Calculated properties

r²SCAN gives Zn2Pd6La3 in Im-3m an interstitial electron count per f.u. of 0.02. r²SCAN gives BiFe6Sc12 in Im-3 an interstitial electron count per f.u. of 0.42.